We ran optB88-vdW//rev-vdW-DF2 on the reaction Mo(CH2CHCH2)Cp(CO)2* → MoCp(CO)2* + CH2CHCH2* on Mo(321) (remark: the same calculation in rev-vdW-DF2 missed its lab check; an adsorbate's ring lies on the surface, and has nearly left its metal; DFT didn't follow the whole path) and found that its forward activation barrier from the adsorbed reactant is 0.60 eV.
We ran optB86b-vdW on r²SCAN geometries on Si-site Fe in zirconium disilicide (ZrSi2) [Cmcm] (most favorable crystallographically distinct site, rich conditions limited only by the pure elements or spontaneous vacancies, no other intermetallics or compounds included) (remark: not checked against measurements) and found that its heat of solution of bulk iron at the Zr-rich limit is 0.09 eV and its heat of solution of bulk iron at the Si-rich limit is 1.10 eV.